Calculated properties

HSE06+D3 gives NaLiTe in P4/nmm a calculated bandgap energy of 3.40 eV. r2SCAN meta-GGA gives ordered Na2.5Li0.5AlF6 in R3 an E_f of -3.40 eV/atom. Boltzmann equation in the hybrid HSE06, with Rh's mass set to 27 gives Ag2RhIrS4 in P-3m1 (temperature: 300, mass of: Rh, mass: 27.0) a wave-like tunneling fraction of κL at room temperature from the HSE06 Boltzmann transport equation with one element's atomic mass altered of 0.31 %, a relative contribution of four-phonon processes to the scattering of heat-carrying modes at room temperature, from the HSE06 Boltzmann transport equation with the atomic mass of one element modified of 19.4 %, a Λ50% of κL accumulation (300 K, BTE, HSE06, one element's mass changed) of 73.6 nm, a HSE06 phonon BTE thermal conductivity in the a direction at room temperature with a modified mass for one atomic species of 29.83 W/(m·K), a BTE-calculated LTC along the b axis at room temperature using the HSE06 hybrid functional with one element assigned a different mass of 29.83 W/(m·K) and a c-axis κL at room temperature (HSE06, phonon BTE, one element's mass modified) of 16.20 W/(m·K). r2SCAN meta-GGA predicts that KNaP6 in P1 has an E_f of -0.38 eV/atom. r2SCAN meta-GGA gives LaCoBN in P4/nmm a theoretical density of 7.24 g cm⁻³, a signed distance to the hull of all other phases (positive above) of 21 meV/atom, an atomization energy per atom of 5.88 eV/atom and a density of states at the Fermi level of 0.19 per eV per atom. r2SCAN+rVV10 predicts that a (112) slab of LiLuMg18Se16S4 in P4/mmm has a surface energy σ of 1.17 J m⁻². r2SCAN meta-GGA predicts that a (010) slab of MgInGaSnN4 in Pc has a surface energy σ of 1.56 J m⁻². r2SCAN, from the Fermi surface gives La3CCl3 in I4132 a mean free-carrier plasma frequency ωpl of 1.60 eV. r2SCAN+rVV10 gives Ba2SnSbO6 in Fm-3m a wavenumber of the lowest optical phonon at the Γ point of 74 cm-1 and a highest Γ-point phonon frequency without LO–TO splitting of 504 cm-1. r2SCAN meta-GGA predicts that Cu2SnS4 in R-3m has an E_f of -0.37 eV/atom. r2SCAN meta-GGA predicts that Ta8WRe3Au12 in P4/mmm has an E_f of -0.10 eV/atom. r2SCAN+rVV10 gives a (110) slab of AuAsTe in C2/c a surface energy σ of 0.42 J m⁻². HSE06 hybrid DFT predicts that ScNb3O6 in R-3 has an E_f of -2.76 eV/atom. Meep, on r2SCAN gives ScPtBi in F-43m a WGP extinction ratio at 365 nm of 31.8 dB and a WGP transmittance at 365 nm of 65 %. HSE06 hybrid DFT gives Cs2ZnPb in P63/mmc a cell volume per atom of 59.2 Å^3/atom. r2SCAN meta-GGA predicts that ordered Sn0.5Ge0.5Se2 in P4122 has a cell volume per atom of 25.2 Å^3/atom. r2SCAN meta-GGA predicts that a (10-11) slab of Ca2Pd3Zn in R-3m has a surface energy σ of 1.09 J m⁻². r2SCAN meta-GGA gives TlNi3ScHf3Te8 in Cm a cell volume per atom of 31.9 Å^3/atom. r2SCAN meta-GGA predicts that BaSnGe in Pnma has a G-modulus of 12 GPa and an E-modulus of 31 GPa. r2SCAN meta-GGA predicts that Cu7S3Cl4 in P3m1 has a cell volume per atom of 18.7 Å^3/atom. r2SCAN meta-GGA gives a (310) slab of Cs2GeO3 in Cmcm (remark: perhaps lowered by a distortion) a surface energy σ of 0.25 J m⁻². HSE06 hybrid DFT predicts that Tl2CaS2 in R-3m has a calculated bandgap energy of 1.62 eV. r2SCAN meta-GGA predicts that elpasolite Cs2KFeF6 has a G-modulus of 20 GPa and an E-modulus of 51 GPa. r2SCAN meta-GGA gives TaMo2 in P4/mmm a K0 of 254 GPa.